DFT results

## CsRbNaYCl6 [F-43m, cubic]
HSE06@PBE results
calculated VBM–CBM gap: 6.64 eV

## Ba2CdPoO6 [Fm-3m, cubic], substitutional P on the Po site (P_Po), site fraction 1/4
HSE06 results
calculated largest gap near E_F: 1.533 eV
calculated energy gap between occupied and unoccupied states: 0.422 eV
net μ_spin per cell: 1 μB
maximum atom-resolved spin moment: 0.157 μB

## ScTlGeCl6 [P312, trigonal], (11-20) facet, thickness t = 13.4 Å
HSE06 results
calculated VBM–CBM gap: 4.45 eV

## Y4Ir2Pd [R-3m, rhombohedral], (10-11) facet, thickness t = 8.2 Å
HSE06 results
calculated VBM–CBM gap: 0.00 eV

## AgAu3Sn [C2/c, monoclinic], (001) facet, thickness t = 9.7 Å
r2SCAN results
remark: doubtful: the cells may differ in a second way, such as a distortion that only some of them made, so their differences needn't come from the stated change
electron work function: 4.73 eV

## GeAs2Te4 [R-3m, rhombohedral], substitutional Fe on the Ge site (Fe_Ge), site fraction 1/4
r2SCAN results
net μ_spin per cell: 4 μB
maximum atom-resolved spin moment: 3.307 μB

## TlO3Br [R3m, rhombohedral]
BEEF-vdW results
directionally averaged hole effective mass (harmonic mean): 5.568 m_e

## Bi2Se3 [P21/m, monoclinic]
HSEsol results
calculated min. direct gap: 1.552 eV
experiment: Bi2Se3 (tetradymite, R-3m): band gap = 0.27 eV (298 K)